B3LYP run on rhombohedral Ca2CdSeO6 (R-3, rhombohedral) finished: calculated minimum direct energy gap = 3.719 eV
SevenNet-l3i5 (machine-learned potential) run on ilmenite-type NaNbO3, (0001) plane strained biaxially by -1% finished: energy difference ΔE with respect to the unstrained lattice = 2.146 meV per atom, direction-averaged in-plane stress σ_ip (positive for tension) = -2.568 GPa
r2SCAN meta-GGA run on tetragonal Sc2RuPd (P4/mmm, tetragonal), constrained to the Sc2RuNi lattice (remark: doubtful: differences from other cells or methods may come from unequal k-meshes, smearings or other settings; without LO-TO splitting) finished: highest-frequency Γ mode without LO–TO splitting = 352 cm^-1
r2SCAN meta-GGA run on rhombohedral Ag2TiCl6 (R-3, rhombohedral) finished: V/N = 23.6 A^3/atom
BEEF-vdW run on orthorhombic BaPb3Se4 (Cmmm, orthorhombic) finished: wavenumber of the lowest-lying optical phonon at the Brillouin zone centre (negative if imaginary) = -35.76 cm^-1
MACE-MPA-0+D3(BJ) (machine-learned potential) run on rhombohedral Sr2TeBr2 (R-3m, rhombohedral), uniaxial [0001] strain of +0.75% (remark: without LO-TO splitting) finished: highest-frequency Γ mode without LO–TO splitting = 152 cm^-1
HSE12 run on rhombohedral Ba2SrMn2O8 (R-3m, rhombohedral), (0001) plane strained biaxially by -1.5% finished: V/N = 14.7 A^3/atom
HSE06 hybrid DFT run on LiNO2 (Imm2) finished: density = 2.130 g/cm3, mean distance to the closest neighbouring atom = 1.497 angstrom, cell parameter a = 3.230 angstrom, unit-cell parameter b = 5.070 angstrom, lattice constant c = 5.040 angstrom, mean distance between the lithium site and the 7 closest atoms = 2.270 angstrom
HSE06 hybrid DFT run on trigonal CaScCu2Pb2 (P-3m1, trigonal), (0001) plane strained biaxially by +0.5% finished: V/N = 22.5 A^3/atom
vdW-DF3-opt2 run on tetragonal Ag2ZnSnS4 (I-42m, tetragonal) (remark: doubtful: the gap is so narrow that the bands may be crossed or inverted) finished: calculated E_gap = 0.08 eV
DFT (PBEsol) run on tetragonal V4GaGe (P4/mmm, tetragonal), (001) plane strained biaxially by -1% finished: DOS within ~0.2 eV of E_F = 0.744 states/eV per atom, energy difference ΔE with respect to the unstrained lattice = 2.775 meV per atom, direction-averaged in-plane stress σ_ip (positive for tension) = -3.502 GPa
rVV10 run on trigonal Sn2SiS3Se3 (P3m1, trigonal) finished: wavenumber of the lowest-lying optical phonon at the Brillouin zone centre (negative if imaginary) = 20.25 cm^-1